Mg2STe (space group I-42d); r²SCAN (remark: without LO-TO splitting); highest-frequency Γ mode without LO–TO splitting 330 cm⁻¹
trigonal CrTaC (space group P3m1); PBEsol+DMFT; computed band-gap energy 0.00 eV
orthorhombic ordered Sn0.1Si0.9 (space group Imm2); r²SCAN; formation energy from the elements 0.05 eV atom⁻¹
orthorhombic TaTlLiKSe4 (space group I222); GGA-PBEsol; polycrystalline shear wave velocity 1.308 km/s; θD^el 145.6 K
orthorhombic ZnNiY2 (space group Amm2); HSE; computed band-gap energy 0.00 eV
monoclinic GaAg2BTe2Se2 (space group C2); PET-OMAD-S+D3(BJ) (machine-learned potential); formation energy from the elements -0.05 eV atom⁻¹
C15 Co2Ti, (110) in-plane biaxial strain of +1%; PET-MAD-S 1.6 (machine-learned potential); wavenumber of the lowest-lying optical phonon at the Brillouin zone centre (negative if imaginary) 29.94 cm⁻¹
hexagonal TaMoSe4 (space group P-6m2); r2SCAN+D3(BJ); D_calc 7.702 g/cm3; mean nearest-neighbour distance 2.558 angstrom; lattice parameter a 3.377 angstrom; c 12.94 angstrom; mean distance d_avg of the 6 nearest atoms from the Ta site 2.575 angstrom
NaLiSrSiO4 (space group I-4), -3% biaxial strain in the (001) plane; GW (G₀W₀@PBE); computed lowest direct bandgap 7.454 eV
Ti4AuAg (space group P4/mmm); vdW-DF3-opt1; computed band-gap energy 0.00 eV
CrNi5 (space group Cmmm); r2SCAN+rVV10; total magnetic moment per atom 0.83 μB per atom
PdNi8 (space group I4/mmm); vdW-DF2; computed band-gap energy 0.00 eV